Computed values

Within vdW-DF2, ordered GeSe0.5Te0.5 [R3m, No. 160] (ordered R3m structure with 55% unlike-atom pairs) (remark: doubtful: it includes the strain energy of another functional's geometry) is found to have a formation energy of -0.1 eV/atom.